Calculated properties

r²SCAN with half a core hole run on amorphous oxide of In and Ga in the atomic ratio 1:5, O atom (of a hydroxyl; neighbours Ga at 1.96 Å (which has 5 O), In at 2.13 Å (6 O); H at 0.989 Å; 0.99 Å from the defect) at interstitial H (charge +1; as a hydroxyl; nearest metals Ga at 2.5 Å, Ga at 2.6 Å, In at 2.7 Å, Ga at 3.2 Å and Ga at 3.4 Å), broadening width 1 eV, energies corrected to reproduce the experimental peak in ZnO (remark: such values missed their lab check; a learned potential made the glass; includes a lasting rearrangement of the glass) finished: onset of the O K-edge absorption (where the cross-section reaches 0.25 Mb) = 533.32 eV, centroid of the O K-edge absorption (over 528 to 548 eV) = 540.63 eV, peak energy of the O K-edge absorption (1st of 2 peaks) = 537.2 eV, peak energy of the O K-edge absorption (2nd of 2 peaks) = 540.9 eV
HSE06 on r²SCAN geometries run on InP (space group F-43m), As on In's site at the In core of the 90° Shockley partial, Burgers vector 1/6⟨112⟩, line along ⟨110⟩, glide plane (111), core structure: glide set, with the double-period reconstruction, one defect per 16.7 Å of line (remark: the same calculation in r2SCAN missed its lab check in Si; includes the potential of a charged line, which depends on the cell) finished: binding energy to the dislocation (positive if they attract, Fermi level 64% of the way up the gap, charge +2 at the core and +1 in the bulk) = 1.95 eV, binding energy to the dislocation (positive if they attract, charge +2) = 2.19 eV, binding energy to the dislocation (positive if they attract, charge +1) = 1.63 eV
r²SCAN with a full core hole run on a-InGaZnO4 at a low density of 5.24 g/cm³, O atom (neighbours Ga at 1.85 Å (which has 4 O), Zn at 1.93 Å (4 O), In at 2.17 Å (6 O); 3.27 Å from the defect) at an O vacancy (charge 0; the missing O was bonded to 1 Ga and 2 Zn; nearest metals Ga at 1.6 Å, Zn at 1.7 Å, Zn at 2.1 Å, Zn at 2.9 Å and Ga at 3.0 Å), broadening width 1 eV, energies corrected to reproduce the experimental peak in ZnO (remark: such values missed their lab check; a learned potential made the glass; includes a lasting rearrangement of the glass) finished: onset of the O K-edge absorption (where the cross-section reaches 0.25 Mb) = 531.86 eV, centroid of the O K-edge absorption (over 528 to 548 eV) = 538.49 eV, peak energy of the O K-edge absorption (1st of 3 peaks) = 537.4 eV, peak energy of the O K-edge absorption (2nd of 3 peaks) = 543.7 eV, peak energy of the O K-edge absorption (3rd of 3 peaks) = 545.8 eV
rev-vdW-DF2 run on the reaction Ni(CH2CHCH2)2* → Ni(CH2CHCH2)* + CH2CHCH2* on Ni/Si-terminated NiSi(111) precovered with 2.6 N(CH3)2 per nm², 1.16 nm² cell (remark: this method missed its lab check on clean surfaces' barriers; the layer rearranges into a higher form than its reference, and a lower one may exist; any barrier to entering the layer is left out; no saddle was found on the path) finished: energy of the proposed path's top relative to the gas-phase reactant = -1.25 eV
rev-vdW-DF2 run on reaction Ru(C2H5)Cp(CO)2(g) + 71/8 O2(g) → Ru(s) + 9 CO2(g) + 13/4 H2(g) + 7/4 H2O(g) (remark: this method missed its lab check, putting depositions too far uphill) finished: electronic reaction energy = -36.40 eV, reaction free energy with each gas at 1 bar (200 °C) = -38.81 eV, reaction free energy with each gas at 1 bar (300 °C) = -39.24 eV, reaction free energy with each gas at 1 bar (400 °C) = -39.69 eV
r²SCAN+rVV10 run on clean AlN(000-1)-2×2 with Al adatoms, neutral As atom on N's site, 1.00 nm² cell (remark: this method missed its lab check) finished: segregation energy from the fifth atomic layer to the top atomic layer (a site that bears an adatom) (negative if favourable) = -3.45 eV, segregation energy from the fifth atomic layer to the top atomic layer (a threefold site) (negative if favourable) = -2.64 eV, segregation energy from the fifth atomic layer to the third atomic layer (negative if favourable) = -1.85 eV
RPBE//r²SCAN+rVV10 run on AlN(10-10) surface with one NH2 on every surface Al atom and one H on every surface N atom, etch step *Al + *NH + HF(g) + HF(g) → *Al-F + *NH-H + HF(g) (HF splitting its H-F bond over Al and NH, with a second HF as the proton's relay), cell area 0.93 nm² (remark: not checked against measurements; a higher saddle may lie on the way; other bonds change too; the saddle covers only a later part of the step; the saddle covers only part of the step) finished: reverse barrier (from the adsorbed products) = -0.01 eV
DFT (PBEsol) run on cation-deficient wurtzite ZnO with 6.25% of cation sites vacant to compensate Al on 12.5% of cation sites, zero stress, single Zn39Al6O48 SQS, lowest-energy unconstrained switching path found, 48 f.u. reversed (remark: not checked against measurements) finished: switching barrier = 29.0 meV per formula unit
TASK on r²SCAN geometries run on heavily silicon-doped AlP (F-43m, 1.5×10²¹ dopant atoms/cm³ on 6.25% of the aluminum sites), neutral dopants in a periodic supercell, undoped r2SCAN lattice parameters, without SOC (remark: the same calculation in HSE06 missed its lab check) finished: optical effective mass (undoped host with as many electrons in rigid bands) = 0.439 m_e, unscreened plasma energy (undoped host with as many electrons in rigid bands) = 2.19 eV
PW6B95-D3(BJ)//ωB97X-D3(BJ) run on the gas-phase oxidative addition CuI + CH3OH → CuH(CH3O)I (remark: the same calculation in ωB97M-V missed its lab check on transition metals' reaction enthalpies; a species has a lower, rearranged form; a species is a high-lying triplet, not what would really form) finished: reaction enthalpy at 298 K = 211.2 kJ/mol
harmonic transition-state theory on r²SCAN+rVV10//rev-vdW-DF2 run on SiH2* dissociation to SiH* + H* at the (100) surface of iridium (remark: the same calculation in rev-vdW-DF2 missed its lab check on barriers; no saddle was found on the path) finished: log10 of the forward rate constant in s⁻¹ (200 °C) = 13.0, log10 of the forward rate constant in s⁻¹ (300 °C) = 13.0, log10 of the forward rate constant in s⁻¹ (400 °C) = 13.1, log10 of the backward rate constant in s⁻¹ (300 °C, per site at unit coverages) = -3.9
ωB97M-V/SMD//B3LYP-D4 run on the aqueous cleavage of the Si-N bond of SiF3-NHSi(NH2)3 (a cluster model of silicon nitride) by HF, 3 further explicit waters, etchant at 1 mol/L, associative path (remark: this method missed its lab check) finished: Gibbs energy of the third intermediate relative to the separated reactants (adduct, 25 °C) = -66.7 kJ/mol, Gibbs energy of the fourth transition state relative to the separated reactants (Si-N breaks, 25 °C) = -57.5 kJ/mol, Gibbs energy of the product complex relative to the separated reactants (25 °C) = -67.6 kJ/mol
RPBE ΔSCF on r²SCAN+rVV10 geometries run on uncovered (111) face of palladium, C atom (bonded to H and 2 C, and to Pd of the surface; one of 5 alike) of intact adsorbed aniline, adsorbed at an areal density of 0.95/nm² (remark: its lab check passed, but had no case like this) finished: core-level C 1s binding energy (from the Fermi level, calibrated to one measured line) = 284.31 eV
r²SCAN with HSE06 band edges run on rhombohedral BaTiO3, substitutional calcium on the barium site (CaBa), under the most favourable growth conditions for the dopant, Δμ_Ca = -5.34 eV and Δμ_Ba = -5.15 eV relative to the elemental phases (remark: not checked against measurements) finished: formation energy with Fermi level at valence band top (charge +2) = -0.70 eV, formation energy with Fermi level at valence band top (charge 0) = 0.52 eV, formation energy with Fermi level in mid gap = 0.52 eV
r²SCAN on r²SCAN+rVV10 geometries run on amorphous HfO2 with 6.7 F per nm², intact adsorbed WF6, coverage 0.84 per nm² (remark: one small patch, and a learned potential made the glass; the surface is metastable, as it has a lower form; a bond of the surface opens) finished: shift of the vacuum level by the adsorbate (relative to the adsorbate-free surface) = 0.94 eV
PBEsol ΔSCF on r²SCAN+rVV10 geometries run on bare W(110), C atom (in CH3; bonded to 3 H, and to 3 W of the surface) of the adsorbed product of the step SiMe3* → SiMe2* + Me* (earlier: SiMe3(NMe2) dissociates at its bond to NMe2), coverage 0.88 per nm² (remark: not checked against measurements; the product may have lower forms) finished: core-level C 1s binding-energy shift (relative to C bonded to 3 H and Si in gaseous SiMe3(NMe2), after adding the adsorbate-free surface's work function) = -0.19 eV